First-principles data

r²SCAN on HSE06 geometries run on hexagonal La₂O₃ in #164, Zn_La defect, charge +2, spin 3/2, about C3v symmetry, nucleus: Zn with 4 O at 2.00 to 2.06 Å, part of the defect, 3.36 Å from the atom with the most spin (remark: a lower, rearranged state exists; the ground state is unsure; the isotropic part lacks core polarization) finished: isotropic hyperfine coupling constant of ⁶⁷Zn = -2.10 MHz, axial hyperfine parameter b(⁶⁷Zn) (where A∥ = a + 2b) = 0.06 MHz